{"formula": "TaZn₇", "sg": "Fm3̄m, cubic", "xc": "HSE06", "volume per atom [Å³ per atom]": 15.3}